Task: estimate the DFT-LDA result for the antipolar Pbca phase of HfO<sub>2</sub> with Gd substituted on 6.25% of the cation sites and 1.56% of the O sites vacant for charge compensation (in-plane lattice fixed to the polar phase's (001) plane at +2% biaxial strain, most stable orientation of this phase, one Hf<sub>30</sub>Gd<sub>2</sub>O<sub>63</sub> special quasirandom structure) (remark: not checked against measurements).
Answer: total energy relative to the ferroelectric orthorhombic (Pca2_1) film -22.0 meV per formula unit

Q: What does GGA-PBEsol give for t-phase Hf<sub>0.5</sub>Zr<sub>0.5</sub>O<sub>2</sub> (P42/nmc) with 6.25% Al (cation-site basis) and 1.56% compensating O vacancies (O-site basis) (in-plane lattice fixed to the polar phase's (001) plane at +1% biaxial strain, most stable orientation of this phase, one Hf<sub>15</sub>Zr<sub>15</sub>Al<sub>2</sub>O<sub>63</sub> special quasirandom structure) (remark: the same calculation in r2SCAN+rVV10 missed its lab check; the tetragonal cell is distorted, and is tetragonal only on average)?
A: The total energy relative to the ferroelectric orthorhombic (Pca2_1) film is 5.2 meV per formula unit.

Q: What does r2SCAN+rVV10 give for Hf<sub>0.5</sub>Zr<sub>0.5</sub>O<sub>2</sub>, tetragonal, S.G. P42/nmc, 12.5% of cation sites occupied by Ti (in-plane lattice fixed to the polar phase's (111) plane at -2% biaxial strain, most stable orientation of this phase, one Hf<sub>14</sub>Zr<sub>14</sub>Ti<sub>4</sub>O<sub>64</sub> special quasirandom structure) (remark: this method missed its lab check; the tetragonal cell is distorted, and is tetragonal only on average)?
A: The total energy relative to the ferroelectric orthorhombic (Pca2_1) film is 2.4 meV per formula unit.

Q: What does GGA-PBEsol give for antipolar orthorhombic Pbca ZrO<sub>2</sub> (in-plane lattice fixed to the polar phase's (101) plane at -2% biaxial strain, most stable orientation of this phase) (remark: not checked against measurements)?
A: The total energy relative to the ferroelectric orthorhombic (Pca2_1) film is -19.8 meV per formula unit.

Q: What does GGA-PBEsol give for antipolar orthorhombic (Pbca) ZrO2 with Ti on 12.5% of the cation sites (clamped to the polar phase's (001) plane at -2% biaxial strain, in its own lowest orientation, one quasi-random Zr28Ti4O64 cell) (remark: not checked against measurements)?
A: The total energy relative to the ferroelectric orthorhombic (Pca2_1) film is -26.2 meV per formula unit.

Q: What does r²SCAN give for antipolar orthorhombic (Pbca) Hf0.5Zr0.5O2 with Be on 3.12% of the cation sites and compensating vacancies on 1.56% of the O sites (clamped to the polar phase's (001) plane at -2% biaxial strain, in its own lowest orientation, one quasi-random Zr16Hf15BeO63 cell) (remark: not checked against measurements)?
A: The total energy relative to the ferroelectric orthorhombic (Pca2_1) film is -33.6 meV per formula unit.

Task: estimate the HSE06 on r2SCAN+rVV10 geometries result for tetragonal (P42/nmc) Hf0.5Zr0.5O2 with Ba on 6.25% of the cation sites and compensating vacancies on 3.12% of the O sites (clamped to the polar phase's (001) plane at -2% biaxial strain, in its own lowest orientation, one quasi-random Hf15Zr15Ba2O62 cell) (remark: the same calculation in r2SCAN+rVV10 missed its lab check; the tetragonal cell is distorted, and is tetragonal only on average).
Answer: total energy relative to the ferroelectric orthorhombic (Pca2_1) film -6.0 meV per formula unit

Task: estimate the DFT-LDA result for ferroelectric Pca21-phase ZrO<sub>2</sub> with uncompensated V_O (3.12% of O sites) (coherent with the polar phase's (001) plane at +2% biaxial strain, in its own energetically preferred orientation, Zr<sub>32</sub>O<sub>62</sub> simulation cell) (remark: not checked against measurements).
Answer: total energy relative to the ferroelectric orthorhombic (Pca2_1) film -3.0 meV per formula unit

Q: What does DFT-LDA give for t-phase ZrO<sub>2</sub> (P42/nmc) with 6.25% In (cation-site basis) and 1.56% compensating O vacancies (O-site basis) (in-plane lattice fixed to the polar phase's (001) plane at -2% biaxial strain, most stable orientation of this phase, one Zr<sub>30</sub>In<sub>2</sub>O<sub>63</sub> special quasirandom structure) (remark: the same calculation in r2SCAN+rVV10 missed its lab check)?
A: The total energy relative to the ferroelectric orthorhombic (Pca2_1) film is -19.2 meV per formula unit.

Q: What does GGA-PBEsol give for cerium-doped HfO<sub>2</sub> in the polar Pca2_1 phase, Ce on 6.25% of cation sites (in-plane lattice fixed to the polar phase's (001) plane at +3% biaxial strain, most stable orientation of this phase, one Hf<sub>30</sub>Ce<sub>2</sub>O<sub>64</sub> special quasirandom structure) (remark: not checked against measurements)?
A: The total energy relative to the ferroelectric orthorhombic (Pca2_1) film is -20.8 meV per formula unit.

Task: estimate the HSE06 on r2SCAN+rVV10 geometries result for polar orthorhombic (Pca21) HfO2 with Ce on 12.5% of the cation sites (clamped to the polar phase's (111) plane at +2% biaxial strain, in its own lowest orientation, one quasi-random Hf28Ce4O64 cell) (remark: not checked against measurements).
Answer: total energy relative to the ferroelectric orthorhombic (Pca2_1) film 0.0 meV per formula unit

Q: What does DFT-LDA give for polar orthorhombic (Pca21) Hf0.5Zr0.5O2 (clamped to the polar phase's (011) plane at +1% biaxial strain, in its own lowest orientation, one quasi-random Hf16Zr16O64 cell) (remark: not checked against measurements)?
A: The total energy relative to the ferroelectric orthorhombic (Pca2_1) film is 0.0 meV per formula unit.

Q: What does r2SCAN+rVV10 give for polar orthorhombic (Pca21) ZrO2 with Zn on 3.12% of the cation sites and compensating vacancies on 1.56% of the O sites (clamped to the polar phase's (001) plane at +2% biaxial strain, in its own lowest orientation, one quasi-random Zr31ZnO63 cell) (remark: not checked against measurements)?
A: The total energy relative to the ferroelectric orthorhombic (Pca2_1) film is -13.5 meV per formula unit.

Q: What does r²SCAN give for ZrO<sub>2</sub>, tetragonal, S.G. P42/nmc, 12.5% of cation sites occupied by Ce (in-plane lattice fixed to the polar phase's (001) plane at -2% biaxial strain, most stable orientation of this phase, one Zr<sub>28</sub>Ce<sub>4</sub>O<sub>64</sub> special quasirandom structure) (remark: the same calculation in r2SCAN+rVV10 missed its lab check)?
A: The total energy relative to the ferroelectric orthorhombic (Pca2_1) film is -1.6 meV per formula unit.

Task: estimate the HSE06 on r2SCAN+rVV10 geometries result for polar Pca2₁ Hf<sub>0.5</sub>Zr<sub>0.5</sub>O<sub>2</sub> containing Sc on 12.5% of cation sites together with compensating O-site vacancies on 3.12% of O sites (in-plane lattice fixed to the polar phase's (111) plane at 0% biaxial strain, most stable orientation of this phase, one Hf<sub>14</sub>Zr<sub>14</sub>Sc<sub>4</sub>O<sub>62</sub> special quasirandom structure) (remark: not checked against measurements).
Answer: total energy relative to the ferroelectric orthorhombic (Pca2_1) film 0.0 meV per formula unit

Q: What does DFT-LDA give for cerium-doped Hf<sub>0.5</sub>Zr<sub>0.5</sub>O<sub>2</sub> in the polar Pca2_1 phase, Ce on 12.5% of cation sites (in-plane lattice fixed to the polar phase's (001) plane at +2% biaxial strain, most stable orientation of this phase, one Hf<sub>14</sub>Zr<sub>14</sub>Ce<sub>4</sub>O<sub>64</sub> special quasirandom structure) (remark: not checked against measurements)?
A: The total energy relative to the ferroelectric orthorhombic (Pca2_1) film is -11.5 meV per formula unit.